DFT results

alpha-cristobalite SiO$_{2}$ (101) surface, single silanol coverage 4.9 /nm², reaction O-SiMe3* + Si2Cl6 → O-Si(SiCl3)Cl2* + SiMe3Cl (inhibitor's displacement; following O-H* + SiMe3(NMe2) → O-SiMe3* + HNMe2; the grafted Si is bonded to one O of the surface; SiCl3 = trichlorosilyl), in-plane supercell area 1.63 nm²
functional: transition-state theory on ωB97M-V//r2SCAN+rVV10
remark: not checked against measurements
log10 of the rate constant of crossing the barrier in s⁻¹ (from the adsorbed state, 100 °C): -28.2
log10 of the rate constant of crossing the barrier in s⁻¹ (from the adsorbed state, 200 °C): -20.1
log10 of the rate constant of crossing the barrier in s⁻¹ (from the adsorbed state, 300 °C): -14.8
log10 of the rate constant of crossing the barrier in s⁻¹ (from the adsorbed state, 400 °C): -11.1

H/Si(100)-(2×1) with one H at each end of every dimer, reaction Si-H* + AlMe2(OiPr) → Si-Me* + AlHMe(OiPr) (ligand's swap with surface hydrogen), A$_{cell}$ = 1.18 nm²
functional: transition-state theory on r2SCAN+rVV10
remark: not checked against measurements
log10 of the rate constant of crossing the barrier in s⁻¹ (from the adsorbed state, 100 °C): -2.5
log10 of the rate constant of crossing the barrier in s⁻¹ (from the adsorbed state, 200 °C): 0.4
log10 of the rate constant of crossing the barrier in s⁻¹ (from the adsorbed state, 300 °C): 2.3
log10 of the rate constant of crossing the barrier in s⁻¹ (from the adsorbed state, 400 °C): 3.7

otherwise clean Si(111)-2×2 with adatoms, reaction Cl* + H* → HCl(g) (recombinative desorption) at an adatom and the nearest rest atom (Ge-Cl and Ge-H), in-plane supercell area 1.54 nm²
functional: transition-state theory on HSE06-D3(BJ)//r2SCAN+rVV10
remark: r2SCAN+rVV10 missed its lab check on barriers; its electronic state is in doubt
log10 of the rate constant of crossing the barrier in s⁻¹ (400 °C): 0.0
log10 of the rate constant of crossing the barrier in s⁻¹ (600 °C): 3.1
log10 of the rate constant of crossing the barrier in s⁻¹ (800 °C): 5.0
log10 of the rate constant of crossing the barrier in s⁻¹ (1000 °C): 6.4